DFT results

MS2 gives Li3Bi (#194) a cell volume per atom of 20.4 Å^3/atom.

PBE+D3(BJ) gives WMoS2Te2 (#156) (+3% equibiaxial strain in (0001)) a computed smallest direct gap of 1.073 eV.